Computed values

When a zirconium substitutional on niobium in cubic Ir1 Nb3 (space group Pm-3n, cubic) (1 in 24) is calculated with rev-vdW-DF2, the DOS near EF (about ±0.4 eV) is 0.758 states/eV per atom. When a zinc substitutional on aluminum in tetragonal cobalt monoaluminide (space group P4/mmm, tetragonal) (under -2% of biaxial strain in the (001) plane, 1 in 16) is calculated with PBEsol, the DOS near EF (about ±0.4 eV) is 0.435 states/eV per atom. We ran PBEsol on a neutral Si vacancy (9-fold site) in Sr5Si3 (space group I4/mcm) (32-atom cell) and found that its DOS near EF (about ±0.4 eV) is 0.456 states/eV per atom. When trigonal Ge1 Si3 Sn2 (space group P3m1, trigonal) is calculated with r2SCAN+SOC (remark: doubtful), the DOS near EF (about ±0.4 eV) is 0.197 states/eV per atom. When a selenium substitutional on nitrogen in rhombohedral C1 N1 Zr2 (space group R-3m, rhombohedral) (1 in 7) is calculated with PBE, the DOS near EF (about ±0.4 eV) is 0.268 states/eV per atom. When a germanium substitutional on silicon in tetragonal La3 Si2 (space group P4/mbm, tetragonal) (1 in 12) is calculated with LDA, the DOS near EF (about ±0.4 eV) is 1.026 states/eV per atom. When a neutral N vacancy in NbMoN2 (space group P-6m2) (48-atom cell) is calculated with r2SCAN+D3(BJ), the DOS near EF (about ±0.4 eV) is 0.412 states/eV per atom. When a mercury substitutional on indium in beta-tin-type indium monoantimonide (space group I-4m2, tetragonal) (under -1% of biaxial strain in the (001) plane, 25% Hg) is calculated with PBEsol, the DOS near EF (about ±0.4 eV) is 0.425 states/eV per atom. We ran r2SCAN+rVV10 on SbNbS4 (space group P-6m2) and found that its DOS near EF (about ±0.4 eV) is 0.524 states/eV per atom. We ran r2SCAN on a neutral missing titanium atom in tetragonal C2 Hf1 Ti1 (space group P4/mmm, tetragonal) (32-atom cell) and found that its DOS near EF (about ±0.4 eV) is 0.251 states/eV per atom. We ran PBE on neutral silicon on the iridium site (site 2 of 2) in orthorhombic Ir2 Si2 Ta1 Zr1 (space group Pmn21, orthorhombic) (24-atom cell) and found that its DOS near EF (about ±0.4 eV) is 0.415 states/eV per atom. We ran r2SCAN on Bi substituting for Sn (site 3 of 4) in SnGe (space group P3m1) (25% Bi) and found that its DOS near EF (about ±0.4 eV) is 0.321 states/eV per atom. We ran PBE on a neutral O interstitial in TiCoSi (space group P31m) (27-atom cell) and found that its DOS near EF (about ±0.4 eV) is 0.685 states/eV per atom. We ran PBE on a neutral Mg-on-Tl antisite (site 1 of 2) in Mg3Hf3Tl2 (space group Amm2) (32-atom cell) and found that its DOS near EF (about ±0.4 eV) is 0.630 states/eV per atom. When a neutral missing titanium atom (next to 2 C and 4 N) in monoclinic C1 N4 Ti5 (space group C2/m, monoclinic) (30-atom cell) is calculated with r2SCAN, the DOS near EF (about ±0.4 eV) is 0.287 states/eV per atom. We ran PBEsol on the neutral vacancy in alpha-germanium (54-atom cell) (remark: doubtful) and found that its DOS near EF (about ±0.4 eV) is 0.143 states/eV per atom.